We ran r2SCAN ΔSCF on r2SCAN+rVV10 geometries on an Ir atom (in a molecule with no bond to the surface; bonded to 9 C) of intact adsorbed (1,5-cyclooctadiene)(ethylcyclopentadienyl)iridium on (101) surface of α-cristobalite SiO2 with a single-silanol density of 4.9 nm⁻² (surface coverage 0.61 nm⁻²) (remark: not checked against measurements; less sure for a transition metal in a compound) and found that its core-level Ir 4f7/2 binding-energy shift (relative to Ir bonded to 9 C in gaseous Ir(EtCp)(cod)) is 0.25 eV, its initial-state part of the Ir 4f7/2 shift (relative to Ir bonded to 9 C in gaseous Ir(EtCp)(cod)) is 0.82 eV and its final-state (screening) part of the Ir 4f7/2 shift (relative to Ir bonded to 9 C in gaseous Ir(EtCp)(cod)) is -0.57 eV.

When interstitial Br (Br_i) diffusion in hafnium nitride (HfN) (Fm-3m) (Br_N at rest (N ejected), p(Br2) = 1 bar, infinite dilution, compound formation suppressed) is calculated with RPBE + harmonic transition-state theory on rescaled r2SCAN geometries and vibrations (remark: not checked against measurements; the small cell strains the interstitial, raising its energy; the small cell strains the saddle, raising its energy), the base-10 logarithm of the permeability in atoms per meter per second at 100 °C is -149.1, the base-10 logarithm of the permeability in atoms per meter per second at 400 °C is -75.1 and the base-10 logarithm of the permeability in atoms per meter per second at 800 °C is -40.7.

When the reaction Ti(CH3)Cl2* → Ti(CH3)Cl* + Cl* on Si-terminated C49-TiSi2(021) (axes a < c < b) is calculated with RPBE//rev-vdW-DF2 (remark: this method puts whole depositions too far uphill; the surface itself rearranges), the energy of reaction with all species adsorbed separately is -0.48 eV.

We ran r2SCAN on an O atom (bonded to 4 In; 2.70 Å from the defect) at an O vacancy holding one H (charge +1; as H on metal; the missing O was bonded to 4 In; nearest metals In at 1.9 Å, In at 2.2 Å, In at 2.2 Å, In at 2.7 Å and In at 3.4 Å) in non-crystalline In2O3 (remark: not checked against measurements; a learned potential made the glass; without the cell's charged background, about 0.2 eV higher per unit of positive charge; with the core hole its sign may differ) and found that its initial-state contribution to the O 1s binding energy shift from the average over O atoms in the defect-free film is 0.53 eV and its ΔEB(O 1s, initial state) with respect to the same site in the defect-free cell is 0.23 eV.

We ran r2SCAN+rVV10 on the etch step *ZnF + *O + HF(g) + HF(g) → *ZnF-F + *O-H + HF(g), where F is shared with Zn and Zn (HF splitting its H-F bond over ZnF and O, with a second HF as the proton's relay) on fluorinated ZnO(10-10) (wurtzite) with an F coverage of 11.9 nm⁻² (before the step the site Zn has bonds of 1.88, 1.93 and 1.99 (to O) and 2.05 Å (to F), 1.34 nm² slab cell) (remark: the saddle covers only a later part of the step; the saddle may be that of another motion; the surface is metastable, as it has a lower form) and found that its zero-point correction to the activation barrier (from the start of the path) is -0.01 eV and its ZPE correction to the transition-state energy relative to the separated reactants is 0.18 eV.

When an O atom (bonded to 1 In, 1 Ga and 2 Zn; 2.72 Å from the defect) at interstitial H (charge -1; as H on metal; nearest metals Zn at 1.7 Å, In at 1.9 Å, Zn at 2.2 Å, Zn at 3.3 Å and Zn at 3.3 Å) in amorphous indium gallium zinc oxide with an atomic ratio of In:Ga:Zn = 5:1:6 is calculated with LAK on r2SCAN geometries (remark: such values missed their lab check; a learned potential made the glass; usually not the lowest form at this charge), the electric quadrupole coupling constant C_Q of the O-17 nucleus is 3.29 MHz.

We ran HSE06-D3(BJ)//r2SCAN+rVV10 on the etch step (*C)3CH + OH(g) → (*C)3C• + H2O(g) (OH• taking H) on diamond(111), with one H on each top C atom (0.88 nm² cell) (remark: this method missed its lab check on barriers; no saddle was found; semilocal DFT tends to lower or remove radicals' barriers) and found that its largest cumulative energy rise from any state to a later one on the reaction and desorption pathway is 0.30 eV.

When the reaction Pt(CH3)2(CO)2* → Pt(CH3)(CO)2* + CH3* on Si-terminated PtSi(011) (axes b < a < c) precovered with 5.7 Cl per nm² (slab cell with a surface area of 1.58 nm²) is calculated with harmonic transition-state theory on r2SCAN+rVV10//rev-vdW-DF2 (remark: the same calculation in rev-vdW-DF2 missed its lab check on clean surfaces' barriers; may be too fast, as any rise to the separated fragments isn't counted), the log10 γ (reaction probability per gas-phase collision with the surface, no blocking by the layer, 300 °C) is -18.2.

When Mg on Hf's site next to S on O's site in monoclinic HfO2 (P21/c) (charge +2, at a 3-fold site of O, C1 symmetry, local vibrational mode: the highest of 2, mainly a stretch of O-S) is calculated with HSE06 at r2SCAN's lattice (remark: its lab check passed, but had no case like this), the harmonic vibrational wavenumber is 964 cm^-1.

When Rh thermal ALD on Rh(111) (precursor: Rh(C5H5)(C2H4)2, reactant: CH3CH2OH) (doses: 10 Pa for 2 s then 100 Pa for 10 s, with 5 s purges) is calculated with a mean-field microkinetic model on RPBE//rev-vdW-DF2 (worse than guessing on published processes) (remark: this model missed its lab check; the model has no sink for the precursor's carbon, so any that stays limits growth; no growth of Rh, with solid C favoured; that may be false, as this functional puts deposition too far uphill), the net growth per cycle (GPC) of Rh at 400 °C is 0.00 atoms/nm².

We ran PBEsol on magnesium diffusion along the coincidence-site-lattice interface between rhodium (111) and titanium-terminated TiN(111) (16:13 supercell match, relative rotation 13.9°, with the strain (-0.4% and -0.4%) applied to TiN) (remark: the same calculation in r2SCAN missed its lab check; an idealized interface; metastable, as the host can rebuild around the defect) and found that its ΔE_seg (reference: most stable solute site in bulk Rh, negative = segregation favored) is -0.15 eV.

When N ingress at the Sc-terminated (010) face of ScSi (c shortest, b longest, most weakly held atom of an adsorbed N layer, 10.3 atoms per nm² (6 per cell), remainder left on the surface, surface minimum to subsurface minimum (≤ 2.15 Å), both lowest-energy sites) is calculated with RPBE + harmonic transition-state theory on rescaled rev-vdW-DF2 geometries and vibrations (remark: not checked against measurements), the base-10 logarithm of the rate constant in s⁻¹ at 200 °C is -3.6, the base-10 logarithm of the rate constant in s⁻¹ at 300 °C is -0.7 and the base-10 logarithm of the rate constant in s⁻¹ at 400 °C is 1.3.